DFT results

According to optPBE-vdW, the (001) surface plane of strontium gold germanide (Sr3Au2Ge2) [#12] (7.2 Å film) (remark: doubtful: it includes the strain energy of another functional's geometry) has a surface energy σ of 0.83 J/m^2.